Q: What does PBE give for tetragonal ordered Hf₀.₅Zr₀.₅O₂ (P-4m2) (at p = 16 GPa)?
A: The volume is 10.5 Å³/atom.

Task: estimate the HSE06@PBE result for a two-dimensional structure of BiSbS₃ (strained +6% along both in-plane axes).
Answer: theoretical smallest direct gap 1.722 eV

Task: estimate the r2SCAN result for tetragonal SmPdGa₃ (I-4m2).
Answer: theoretical band gap 0.00 eV

Task: estimate the PBE+D3(BJ) result for monoclinic TaMoS₄ (Pm).
Answer: density of states within about 0.2 eV of the Fermi level 0.441 states/eV per atom